Calculations on Zr on Al's site next to Zr on Al's site in α-Al2O3 (R-3c) (in its lowest form at each charge) with DD-r2SCAN (remark: the supercell may bias an open shell's anisotropy; not checked against measurements) yield a lowest diagonal component of the elastic dipole tensor in its principal axes, for charge state -1 and a Fermi level at the valence band edge (positive if it swells the crystal) of 33.9 eV, an elastic dipole P_mid (intermediate eigenvalue, positive for outward expansion of the crystal), charge -1, E_F = VBM of 46.0 eV and a largest elastic dipole eigenvalue at charge -1, Fermi energy at the valence-band maximum (positive if the lattice expands) of 57.9 eV. Calculations on F on O's site next to Sc on Hf's site in monoclinic HfO2 (P21/c) (in its lowest form at each charge) with DD-r2SCAN (remark: the supercell may bias an open shell's anisotropy; not checked against measurements) yield a lowest diagonal component of the elastic dipole tensor in its principal axes, for charge state +1 and a Fermi level at the valence band edge (positive if it swells the crystal) of -0.9 eV, an elastic dipole P_mid (intermediate eigenvalue, positive for outward expansion of the crystal), charge +1, E_F = VBM of 0.6 eV and a largest elastic dipole eigenvalue at charge +1, Fermi energy at the valence-band maximum (positive if the lattice expands) of 1.7 eV.